Calculated properties

Calculations on an F atom (bonded to Mo; one of 6 alike) of intact adsorbed MoF6 on clean InP(110) slab (at a coverage of 0.68/nm²) with r²SCAN ΔSCF on r²SCAN+rVV10 geometries (remark: not checked against measurements; less sure, as electrons probably drifted into a level that the hole pulls down) yield a core-level F 1s binding-energy shift (relative to F bonded to Mo in gaseous MoF6) of -3.83 eV and a final-state (screening) part of the F 1s shift (relative to F bonded to Mo in gaseous MoF6) of -2.43 eV.
With HSE06 ΔSCF on r²SCAN+rVV10 geometries, we obtain for an F atom (bonded to Si of the surface) of reacted WF6 (split into F5W (on Ge and Si) and F (on Si)) on adsorbate-free (100) surface of Si0.5Ge0.5 with p(2×2)-ordered tilted dimers (at a coverage of 0.82/nm²) (remark: not checked against measurements; one random arrangement of the alloy; other products may be lower; less sure, as electrons probably drifted into a level that the hole pulls down) a core-level F 1s binding-energy shift (relative to F bonded to W in gaseous WF6) of -3.32 eV.
With PBEsol ΔSCF on r²SCAN+rVV10 geometries, we obtain for an F atom (bonded to Si of the surface; accepting an H bond from N) of reacted NF3 (split into F2HN (with H from the slab, with no bond to the surface) and F (on Si)) on Si(110) surface with each outermost Si atom capped by one H atom (at a coverage of 0.80/nm²) (remark: not checked against measurements; other products may be lower) a core-level F 1s binding-energy shift (relative to F bonded to N in gaseous NF3) of -4.40 eV.
Calculations on an F atom (bonded to Ga of the surface) of reacted SF6 (split into F3S (with no bond to the surface), F (on In), F (on As) and F (on Ga)) on clean In0.5Ga0.5As(110) slab (at a coverage of 0.69/nm²) with HSE06 ΔSCF on r²SCAN+rVV10 geometries (remark: not checked against measurements; the alloy is an ordered stand-in; other products may be lower) yield a core-level F 1s binding-energy shift (relative to F bonded to S in gaseous SF6) of -6.01 eV.